Q: What does r2SCAN meta-GGA give for rhombohedral S₈SnZr₄ [R3̄m]?
A: The resistivity times mean free path along worst axis is 619 ×10⁻¹⁶ Ω m².